First-principles data

SiO2(101) (α-cristobalite, 4.9 single silanols/nm²), reaction O-H* + LaCp3 → O-La(C5H5)2* + CpH (first ligand exchange), slab area 1.63 nm² per cell / HSE06-D3(BJ)//r2SCAN+rVV10 with a ωB97M-V cluster correction (remark: r2SCAN+rVV10 missed its lab check on barriers) / activation energy from the adsorbed state: 0.93 eV / E_TS relative to the separated reactants: -0.80 eV / reverse barrier from the adsorbed products: 0.64 eV
(100)-oriented silicon (2×1 surface, 1 NH2 + 1 H on each dimer, all NH2 on one side of the dimer row), etch step (*Si)2(*SiH)Si(NH2) + HF(g) + H2O(g) → (*Si)2SiF(NH2) + *SiH2 + H2O(g) (HF breaking the Si-Si dimer bond, with H2O as the proton's relay), supercell cross-section 1.18 nm² / HSE06-D3(BJ)//r2SCAN+rVV10 (remark: r2SCAN+rVV10 missed its lab check on barriers) / activation energy from the adsorbed state: 2.19 eV
H-covered Ge(111) with one adatom bound to each topmost Ge, etch step (*Ge)GeHF2 → *GeF + GeHF(g) (GeHF leaving), supercell cross-section 1.25 nm² / HSE06-D3(BJ)//r2SCAN+rVV10 with a CCSD(T) cluster correction (remark: r2SCAN+rVV10 missed its lab check on barriers; the products lie above the transition state; the saddle covers only part of the step) / activation energy: 1.63 eV / overall E_a (max. rise from any state to a later one, incl. desorption): 1.97 eV
β-Si3N4(10-10) surface with 4.5 NH2 groups and 4.5 NH groups per nm², etch step (*N)3Si(OH) + H2O(g) → (*N)2Si(OH)2 + *NH (H2O breaking the Si-N back bond, with a neighbouring group of the surface as the proton's relay), supercell cross-section 1.32 nm² / HSE06-D3(BJ)//r2SCAN+rVV10 (remark: r2SCAN+rVV10 missed its lab check on barriers) / activation energy from the adsorbed state: 2.94 eV / barrier height relative to the separated reactants: 2.34 eV / E_a (reverse): 2.49 eV